Calculated properties

tetragonal Ba2HgTe2F2 (space group P-4m2) / PBEsol / lowest zone-center optical phonon frequency (negative if imaginary) 39.70 cm-1
tetragonal LiY2AuO2Te2 (space group P-4m2) / r²SCAN / volume 19.8 Å³/atom
Ga5N2As3 (space group R3m), at 9 GPa / r²SCAN+D3(BJ)-ATM / calculated band-gap energy 0.00 eV
orthorhombic Rb2PdSe2 (space group Immm) / PET-OMat-S (machine-learned potential) / volume 30.5 Å³/atom
Sc2PbTiO6 (space group R3) / PBEsol / static εr 31.2
NiAg3In2 (space group P2/m) / PBEsol / volume 17.1 Å³/atom
orthorhombic Zr4PdAg (space group Cmmm), at the lattice parameters of Zr4PdCu / PBEsol / calculated band-gap energy 0.00 eV
tetragonal ZrScRu2Co4C2 (space group I4/mmm) / PBEsol+DMFT / calculated band-gap energy 0.00 eV
CaMnRhP2 (space group I-4m2), -1% uniaxial strain along [100] / LDA / volume 14.6 Å³/atom
tetragonal HfNbO4 (space group I-4m2), at 12 GPa / AM05 / DOS within ~0.2 eV of EF 0.657 states/eV per atom
rhombohedral BiTeF (space group R-3m) / r²SCAN / hole effective mass mh* harmonically averaged over directions 0.528 mₑ
orthorhombic Cs2AgTaSe4 (space group Fddd) / PBEsol / vt (polycrystal) 1.179 km/s / Debye temperature (elastic) 120.8 K
hexagonal ZrTa2AlC2 (space group P63mc) / PBEsol / volume 13.9 Å³/atom
hexagonal MoNi2Al (space group P63/mmc) / SevenNet-0 (machine-learned potential) / lowest zone-center optical phonon frequency (negative if imaginary) 79.17 cm-1
SrSn2Te3 (space group P-3m1) / PET-OMAD-S (machine-learned potential) / enthalpy of formation -0.73 eV per atom
orthorhombic BaZnOTe (space group Cmcm) / PBEsol / volume 22.7 Å³/atom
monoclinic Sn3S2BrCl (space group Cm) / DD-RSH-CAM+SOC / calculated minimum vertical band gap 1.148 eV
Ga3B2As4Sb (space group R3m) / PET-OMat-S+D3(BJ) (machine-learned potential) / lowest zone-center optical phonon frequency (negative if imaginary) 43.42 cm-1 / Tr(κL)/3 at 300 K 21.56 W/(m K) / κph(300 K) perpendicular to the c axis 24.65 W/(m K) / κL,c(300 K) 15.39 W/(m K) / Tr(κL)/3 at 300 K with zero isotopic mass variance 22.11 W/(m K)
rhombohedral Cs4BeSb2 (space group R-3m) / BEEF-vdW / volume 53.4 Å³/atom
trigonal NaScTe2 (space group P-3m1) / PET-OMAD-S (machine-learned potential) / GH 20.42 GPa / E_Hill 51.02 GPa / C11 65.50 GPa / C12 22.36 GPa / C13 17.47 GPa / C33 60.68 GPa
iridium (Ir), uniaxially strained by -1.5% along [111] / PET-OMAD-S (machine-learned potential) / elastic strain energy 7.280 meV/atom / uniaxial stress (+ tensile, − compressive) -11.06 GPa
TiRhAs (space group F-43m) / PBEsol / static εr 26.2
Ca2SrO3 (space group P-3m1) / rigid-ion Morse (force field) / lowest zone-center optical phonon frequency (negative if imaginary) 133.9 cm-1
monoclinic barium divanadate (Ba2V2O7) (space group C2/m) / r²SCAN / density ρ 4.019 g/cc / mean nearest-neighbour distance 1.874 Å / unit-cell parameter a 8.005 Å / b-axis lattice constant 10.13 Å / cell length c 5.053 Å / interaxial angle β in the conventional cell 99.84 °